Calculated properties

ordered Sn$_{0.75}$Ge$_{0.25}$Se (Pmn2$_{1}$)
functional: r²SCAN+rVV10
splitting of the top two valence bands: 0.00 eV

Ba2Pt4InSn3 (P-4m2)
functional: r²SCAN
plasma frequency: 4.09 eV
√⟨v_F²⟩: 5.15 ×10⁵ m/s
resistivity–mean free path product (ρλ): 15.9 ×10⁻¹⁶ Ω m²
smallest intraband plasma frequency: 3.23 eV
highest plasma frequency ω$_{p}$ in any direction: 4.46 eV
resistivity × MFP along the best axis: 13.0 ×10⁻¹⁶ Ω m²

Sc$_{5}$HfAl$_{4}$ (P4/mmm)
functional: r²SCAN
R(450 nm): 54 %
R(550 nm): 56 %
R(633 nm): 57 %
R(650 nm): 57 %

Sr$_{2}$YPt$_{9}$ (R$\bar{3}$m)
functional: r²SCAN
density of states at the Fermi energy including spin-orbit interaction: 0.58 per eV per atom

Rh$_{3}$CuZn$_{4}$ (I4/mmm)
functional: r²SCAN
Rh 4d contribution to N(E$_{F}$) in states per eV per Rh atom: 0.37
Cu 3d contribution to N(E$_{F}$) in states per eV per Cu atom: 0.035
Zn 3d contribution to N(E$_{F}$) in states per eV per Zn atom: 0.014

ScCoRuP$_{2}$ (I$\bar{4}$m2)
functional: r²SCAN
unscreened Drude plasma energy: 4.21 eV
smallest eigenvalue of the unscreened plasma frequency tensor: 3.65 eV
first (lowest) plasmon energy: 21.69 eV
absorptance averaged over the solar spectrum in the opaque limit: 46 %
luminous transmittance T$_{lum}$ for a 10 nm thin film: 28 %
spectral width of the hyperbolic regime: 0.00 eV

Sr4Fe2WMoO12 (P-1)
functional: r²SCAN+U
heat of formation: -2.62 eV/atom

ScMo$_{4}$ (I4/m)
functional: r²SCAN
elastic tensor component C$_{11}$: 295 GPa
elastic tensor component C$_{12}$: 164 GPa
elastic tensor component C$_{13}$: 122 GPa
elastic tensor component C$_{33}$: 366 GPa
elastic tensor component C$_{44}$: 56.0 GPa
elastic tensor component C$_{66}$: 85.4 GPa